Simulation summary

NpRu$_{2}$Ge$_{2}$ [I4/mmm] by HSE06 => computed bandgap 0.00 eV
Ba2HfO4 [I4/mmm], +1% biaxial strain in the (110) plane by MACE-MPA-0 (machine-learned potential) => ΔE vs. the undeformed cell 2.279 meV per atom, avg. in-plane stress (+ = tension) 2.087 GPa
W$_{3}$VS$_{8}$ [P$\bar{6}$m2], on the lattice of W3VSe8 by BEEF-vdW => electronic density of states near the Fermi level (within about 0.4 eV) 0.152 states/eV per atom, degree of spin polarisation around E$_{F}$ -35.90 %, maximum site-projected spin moment 0.920 μ_B
Mo$_{4}$MnGaSe$_{8}$ [F$\bar{4}$3m] by HSE06 => maximum site-projected spin moment 3.866 μ_B
ordered Au$_{4}$AgIn$_{0.5}$Ga$_{0.5}$ [C2/m], Immm order by PBEsol => electronic density of states near the Fermi level (within about 0.4 eV) 0.303 states/eV per atom, ΔE relative to the C2/m configuration -0.687 meV per atom
C$_{14}$H$_{16}$Cl$_{2}$N$_{2}$O$_{6}$ [P$\bar{1}$], -1.2% biaxial strain in the (100) plane by r2SCAN+D4 (remark: doubtful) => hole effective mass (harmonic mean over directions) 4.792 m₀
gamma''-NbNi$_{3}$, -1.5% biaxial strain in the (001) plane by vdW-DF-cx => computed bandgap 0.00 eV
ReMo3SSe7 [P3m1] by rVV10 => computed bandgap 0.00 eV
CdMoF$_{6}$ [R$\bar{3}$] by HSE06 => computed bandgap 2.28 eV
FePtPdNi$_{5}$ [P4/mmm] by LDA => electronic density of states near the Fermi level (within about 0.2 eV) 1.181 states/eV per atom, degree of spin polarisation around E$_{F}$ -51.31 %, maximum site-projected spin moment 2.735 μ_B
ordered Cd$_{0.75}$Hg$_{0.25}$S [R3m], +3% biaxial strain in the (11-20) plane by r2SCAN => computed bandgap 0.66 eV
ordered GeS$_{0.25}$Se$_{0.25}$Te$_{0.5}$ [C2/m] by r2SCAN => atomic volume 23.6 Å³ per atom